## ordered ZnSe$_{0.5}$S$_{0.5}$ [P-4m2, #115]
r²SCAN results
remark: doubtful: it includes the strain energy of another functional's geometry
ΔH$_{mix}$ relative to ZnS (F-43m) and ZnSe (F-43m): 10.06 meV/atom

## ordered ZnSe$_{0.75}$S$_{0.25}$ [P-43m, #215]
HSEsol results
remark: doubtful: it includes the strain energy of another functional's geometry
ΔH$_{mix}$ relative to ZnS (F-43m) and ZnSe (F-43m): 7.469 meV/atom